First-principles data

Within vdW-DF2, Cu2 Ni1 (space group P-3m1) (remark: doubtful: the result may have an error that comes from the set-up or the analysis; without LO-TO splitting) is found to have a highest zone-center phonon of 238 cm⁻¹.